Computed values

Formula & Space group & Case & Theory & Remark & Result \\
\hline
SiO$_2$(101) (α-cristobalite, single SiOH: 4.9 nm⁻²) & - & Zr atom (in Cl2Zr; bonded to 2 Cl, and to 2 O of the surface) of the adsorbed product of the step O-H* + O-ZrCl3* → (O)2ZrCl2* + HCl (earlier: ZrCl4 binds at O-H and loses Cl as HCl), coverage 0.61 per nm² & r2SCAN+rVV10 & the product may have lower forms & d$_{min}$(Zr–Cl) 2.34 Å; longest Zr–Cl bond length 2.38 Å; Zr–O(surf) bond length 1.93 Å; z coordinate relative to the highest non-hydrogen atom of the slab without adsorbate 0.9 Å \\
hexagonal GaN & - & In at the Ga position next to a vacancy on the Ga sublattice (InGa–VGa), charge -2, spin 1/2, about Cs symmetry, nucleus: N with 4 Ga at 1.94 to 1.97 Å, 2.96 Å from the atom with the most spin, mean of 2 alike & r2SCAN on HSE06 geometries & - & quadrupolar coupling constant C$_Q$ for nitrogen-14 0.16 MHz; spin density integrated over the atom's Voronoi cell 0.041 electrons \\
2H-phase MoTe$_2$ (P63/mmc) with 2.08% C-for-Te substitution (dopant concentration 5.4×10²⁰ cm⁻³) & - & bulk layered crystal, periodic array of neutral dopants, at the undoped r2SCAN+rVV10 lattice, no spin-orbit coupling & TASK on r2SCAN+rVV10 geometries & not checked against measurements & ΔE$_V$ on doping (host-core aligned) -0.093 eV; spectral weight retained by the valence band edge 85 %; percentage contribution of carbon to the valence band maximum (VBM) 1.4 %; change in CBM energy due to doping, with the host atom cores as reference 0.003 eV; band-unfolding weight of the CBM state 92 %; C contribution to the conduction band minimum 1.6 % \\
amorphous In-Ga-Zn oxide (In:Ga:Zn = 10:1:1) & - & O atom (bonded to 4 In at 2.18 to 2.24 Å), defect-free, quenched sample 7 & r²SCAN & such values missed their lab check; a learned potential made the glass & electric quadrupole coupling constant C_Q of the O-17 nucleus -3.60 MHz; quadrupolar asymmetry 0.56 \\
bare AlN(10-10) surface & - & band of the symmetric N-C stretch of CH3 bonded to N (the lower in wavenumber of 2 such; one mode per cell) at the reacting site after the step Hf(NMe2)4 → Hf(NMe2)3* + NMe2*, 0.9 nm² cell & HSE06-D3(BJ) & the product may have lower forms & bond length averaged over the stretching bonds 1.468 Å \\
amorphous In-Ga-Zn oxide (In:Ga:Zn = 2:3:1) & - & Ga atom (bonded to 5 O at 1.88 to 2.10 Å), defect-free, quenched sample 4 & HSE06 on r2SCAN geometries & such values missed their lab check; a learned potential made the glass & C_Q(⁷¹Ga) 20.2 MHz \\
aqueous Ge(OH)$_3$-OGe(OH)$_3$ + H$_3$PO$_4$ reaction (Ge–O cleavage, GeO$_2$ cluster model) & - & 1 further explicit water, etchant at 1 mol/L, associative path & PBE0-D3(BJ)/SMD//B3LYP-D4 & this method missed its lab check & relative Gibbs energy of the pre-reactive complex (25 °C, separated reactants as zero) -15.9 kJ mol⁻¹; Gibbs free energy of the first transition state (Ge-O bond formation and H transfer) relative to the separated reactants at 25 °C 12.5 kJ mol⁻¹; Gibbs free energy of the first intermediate (adduct) relative to the separated reactants at 25 °C 12.0 kJ mol⁻¹; ΔG(IM2) relative to isolated reactants (adduct, T = 25 °C) 8.2 kJ mol⁻¹; free energy of the third transition state (2 hydrogen transfers) relative to the isolated reactants at 25 °C 30.4 kJ mol⁻¹; relative free energy ΔG of the adduct INT3 at 25 °C with the separated reactants as reference 22.0 kJ mol⁻¹ \\
single Pd atom adsorbed on monolayer MoTe$_2$ & - & - & r2SCAN+rVV10 & - & d$_{min}$(adatom–Te) at the saddle point of the lowest-energy hopping path 2.55 Å; adatom z coordinate at the saddle point of the easiest hop, with the clean surface's topmost atom at z = 0 1.80 Å; net Bader charge at the saddle point of the lowest-energy hopping path -0.10 e; unsigned Hirshfeld spin moment of the adatom in the transition state for the easiest hop 0.00 Bohr magnetons \\
bixbyite Y$_2$O$_3$ & - & F at the O position next to Zr at the Y position (FO–ZrY), charge -1, spin 1/2, on the Y site with 6 O at a mean 2.28 Å, about C1 symmetry, nucleus: Y with 6 O at 2.23 to 2.36 Å, 3.76 Å from the atom with the most spin & PBEsol on HSE06 geometries & hardly checked against measurements for such a metal; the orbital term is left out, and may be large; the isotropic part lacks core polarization & A$_{iso}$(⁸⁹Y) -18.9 MHz; Y-89 axial HFCC b (A∥ = a$_{iso}$ + 2b) -2.33 MHz \\
P-4m2 phase of GaAlAs$_2$ with beryllium substituted for 3.12% of its gallium atoms (3.4×10²⁰ dopants per cm³) & - & ordered alloy, periodic array of neutral dopants, at the undoped r2SCAN lattice & r²SCAN & not checked against measurements & spin-orbit correction to the Fermi level's depth below the valence band maximum of the undoped host with rigid bands at the same hole density 0.074 eV \\
Mo(CH2CHCH2)Cp(CO)2 adsorbed on Mo(321) precovered with 10.8 H per nm² & - & 1.67 nm² cell & rev-vdW-DF2 & an adsorbate's ring lies on the surface, and has nearly left its metal & net atoms-in-molecules (AIM) charge of the adsorbate -2.67 e; adsorption-induced work function change -0.88 eV; highest harmonic wavenumber of the adsorbate 3167 1/cm \\
interstitial N at the metastable form of the coincidence interface of C54 TiSi2(001) with N-terminated wurtzite AlN(000-1) & - & one solute atom per 0.79 nm², matched at 4:9 surface cells, rotated by 0.1°, AlN strained by 2.5% and 1.9%, with a the shortest axis and c the longest & r²SCAN & this method missed its lab check; an idealized interface, with no sites tried inside the AlN; the clean interface may be only metastable; the fracture surfaces are metastable; the conductor would break within itself first & ΔW$_{sep}$ per solute atom (Rice-Wang), solute on the TiSi$_2$ fracture surface, negative for embrittlement 0.01 eV; change in interfacial work of separation ΔW$_{sep}$ per area, solute on the TiSi$_2$ side after fracture 0.00 J/m^2 \\
reaction Si(OH)(CH$_3$)$_2$(OSi(OH)$_3$) + H$_2$O$_2$ → Si(OH)(CH$_3$)$_2$(OOH) + Si(OH)$_4$ in aqueous solution & - & undissociated molecules at 1 mol/L in pure water, no explicit solvent & DLPNO-CCSD(T)/CBS//B3LYP-D4 plus ωB97M-V/SMD solvation & checked against only a few measurements & Gibbs free energy of reaction at 25 °C 19.7 kJ mol⁻¹ \\
a-In–Ga–Zn–O with cation ratio In:Ga:Zn = 1:4:1 & - & Ga atom (bonded to 5 O; 2.72 Å from the defect) at interstitial H (charge -1; as a hydroxyl; nearest metals Ga at 2.2 Å, Ga at 2.7 Å, Ga at 2.7 Å, Ga at 2.8 Å and In at 3.0 Å) & r²SCAN & such values missed their lab check; a learned potential made the glass; metals trap two of the electrons, and in HSE06 such forms are almost never as stable as charge +1; includes a lasting rearrangement of the glass & C_Q(⁷¹Ga) -22.9 MHz; quadrupolar asymmetry 0.41 \\
Ga-Zn-O in the amorphous phase (Ga:Zn at. ratio 1:5) & - & O atom (bonded to 4 Zn at 1.96 to 2.02 Å), defect-free, quenched sample 7 & HSE06 on r2SCAN geometries & such values missed their lab check; a learned potential made the glass & electric quadrupole coupling constant C_Q of the O-17 nucleus -2.53 MHz \\
monoclinic Ga$_2$O$_3$ & - & Cl at the O position next to Li at the Ga position (ClO–LiGa), charge +1, spin 1, on the Ga site with 4 O at a mean 1.84 Å and the O site with 3 Ga at a mean 1.91 Å, about Cs symmetry, nucleus: Ga with 4 O at 1.82 to 1.89 Å, 1.89 Å from the atom with the most spin, mean of 2 alike & r2SCAN on HSE06 geometries & the isotropic part lacks core polarization; in a test radical the isotropic part was over 25% off the all-electron value & A$_{iso}$(⁶⁹Ga) -37.2 MHz; dipolar hyperfine coupling T(⁶⁹Ga) (A∥ = A$_{iso}$ + 2T) 0.70 MHz \\
SiH$_2$CH$_3$* dissociation to SiHCH$_3$* + H* at the (111) surface of platinum & - & - & rev-vdW-DF2 & this method missed its lab check; no saddle was found on the path; a reactant or product has no intact minimum; further bonds break past the saddle & energy barrier of the proposed pathway from the adsorbed reactant 0.00 eV \\
rocksalt-structured MgO/ZnO superlattice with (001) interfaces & - & 2 and 1 cation planes in turn, stress-free, space group I4/mmm & r2SCAN+rVV10 & not checked against measurements & effective co-ordination number of zinc 6; largest Zn displacement magnitude u$_{max}$ from ideal positions 0.00 Å; largest O displacement magnitude u$_{max}$ from ideal positions 0.02 Å \\
amorphous In-Ga-Zn oxide (In:Ga:Zn = 2:1:2) & - & Zn atom (bonded to 4 O and 1 H; to 4 O without the defect; 2.05 Å from the defect) at interstitial H (charge -1; as H on metal; nearest metals Zn at 1.7 Å, Ga at 2.0 Å, Zn at 2.0 Å, Ga at 3.1 Å and Zn at 3.2 Å) & LAK on r2SCAN geometries & such values missed their lab check; a learned potential made the glass; usually not the lowest form at this charge & QCC C_Q for Zn-67 19.3 MHz \\
a Ga vacancy near the interface of pseudomorphic Al0.5Ga0.5N on GaN(0001) & - & 1.6 Å into the Al0.5Ga0.5N from interface 1, the Ga face, (0001), of GaN against Al0.5Ga0.5N, at a site bonded to 4 N & HSE06 & one site in one model; this method missed its lab check & defect transition level above the valence band of GaN for charge -2 → -3, without lattice relaxation after the transition 2.91 eV; E$_{relax}$ after vertical transition (-2 → -3) 0.75 eV; defect transition level above the valence band of GaN for charge -3 → -2, without lattice relaxation after the transition 1.58 eV; E$_{relax}$ after vertical transition (-3 → -2) 0.58 eV; 1D configuration coordinate offset ΔQ, charge states -2/-3 1.8 amu^½ Å \\
Ge(100)-(2×1) with one SH and one H on each dimer, all SH on the same side of the dimer row & - & recoil ejection of GeH from the surface, kick along the outward normal to the group GeH as a whole, which has 3 Ge-Ge bonds to the surface and whose Ge lies 2.34 Å below the highest atom, 1.28 nm² cell at 0 K & r²SCAN & this method missed its lab check on differences between elements' cohesive energies & energy required to fully detach neutral GeH without re-optimisation of either fragment 5.63 eV \\
clean C54-TiSi$_2$(001) slab & - & surface Ti atom (bonded to 8 Si, and to N of the adsorbate; 0.2 Å above the adsorbate-free surface's top heavy atom) beside intact adsorbed Zr(NMe2)4, coverage 0.64 per nm² & r2SCAN+rVV10 & the thin slab distorts; the surface is metastable, as it has a lower form; a bond of the surface opens & d$_{min}$(Ti–Si) 2.62 Å; longest Ti–Si bond length 2.87 Å; Ti–N bond length to the adsorbate 2.22 Å \\
CH$_3$CNCH$_2$* on Al/Cu-terminated θ-CuAl$_2$(101) & - & - & rev-vdW-DF2 & - & net atoms-in-molecules (AIM) charge of the adsorbate -1.68 e; adsorbate-induced work function change, one adsorbate per 1.41 nm² -0.43 eV; highest harmonic wavenumber of the adsorbate 3033 1/cm \\
amorphous Zr2Al2O7 & - & reaction Zr-O + H2 → Zr-H + H-O of one molecule with one Zr-O bond, at one 2.17 Å bond picked as typical, with the attacked Zr bonded to 7 O, and the leaving O to 1 Al and 2 Zr at angles of 97° and 107° to the bond, before the molecule comes & r2SCAN+rVV10 & a learned potential made the glass & q$_{Bader}$(attacked Zr) 2.66 e; q$_{Bader}$(leaving O) -1.42 e \\
Ga-Zn-O in the amorphous phase (Ga:Zn at. ratio 1:1) & - & Ga atom (bonded to 4 O; 3.89 Å from the defect) at an O vacancy (charge +2; the missing O was bonded to 2 Ga and 1 Zn; nearest metals Ga at 1.8 Å, Zn at 2.5 Å, Ga at 2.6 Å, Ga at 2.7 Å and Ga at 3.4 Å) & LAK on r2SCAN geometries & such values missed their lab check; a learned potential made the glass; includes a lasting rearrangement of the glass & C_Q(⁷¹Ga) -19.3 MHz \\
monoclinic YAl$_3$N$_4$ & Cm & Cd at the Al position (CdAl), an ordered alloy, on the 2a site with 4 N neighbours at a mean 1.96 Å & DD-RSH-CAM & a lower state may be missing; a further charge may be stable; this method missed its lab check & maximum stable charge state, q$_{max}$ 1 e; lowest stable charge state -1 e \\
layered hexagonal (held flat) Al$_{0.75}$Sc$_{0.25}$N with O on 6.25% of anion sites and compensating vacancies on 2.08% of cation sites & - & clamped to the wurtzite phase's (0001) plane at +2% biaxial strain, one quasi-random Al35Sc12N45O3 cell & LDA & not checked against measurements & total energy relative to the wurtzite-structure film 118.9 meV per formula unit \\
Pd2Si & P-62m & Li migration by the vacancy mechanism, on Pd's site, paired with a vacancy of Pd & RPBE on r2SCAN geometries & the same calculation in r2SCAN missed its lab check; the whole cell distorts, so it may depend on the cell's size & extrinsic diffusion activation energy (fixed vacancy concentration) 1.03 eV \\
B on Si's site with added H near the interface of SiO2 on Si(001) & - & 7.8 Å into the Si from interface 1 & r²SCAN & one site in one model; one charge is only metastable; the same calculation in HSE06 missed its lab check & E$_t$ − E$_v$ (0/-1), Si 1.02 eV \\
gas-phase dissociative electron attachment e⁻ + RhCp(vtms)(CO) → RhCp(vtms)⁻ (rearranged) + CO & - & vtms: vinyltrimethylsilane & PBE0-D3(BJ)//ωB97X-D3(BJ) & not checked against measurements & thermochemical threshold at 0 K 0.87 eV \\
gaseous MnI3 & - & name: manganese triiodide & binary-encounter-Bethe (BEB) theory on G0W0 levels//ωB97X-D3(BJ) & not checked against measurements; spin-contaminated & Maxwellian electron-impact ionization rate coefficient at T$_e$ = 2 eV 1.1e-15 m³/s; Maxwellian electron-impact ionization rate coefficient at T$_e$ = 3 eV 7.5e-15 m³/s; Maxwellian electron-impact ionization rate coefficient at T$_e$ = 5 eV 4.1e-14 m³/s; Maxwellian electron-impact ionization rate coefficient at T$_e$ = 10 eV 1.8e-13 m³/s \\
additional C atom in a-W$_{36}$Si$_{14}$N$_{50}$ & - & in one cell, at the most stable site, with nearby atoms Si 1.83, W 2.09, W 2.15, W 2.31 Å away, without zero-point energy & RPBE on rescaled r2SCAN geometries & not checked against measurements; the glass itself settled at a site, which makes this unsure; a most stable site has a host atom moved to another place, and a lower one may have been missed; a learned potential made the glass & heat of solution per atom at the most favorable site, relative to diamond 0.04 eV \\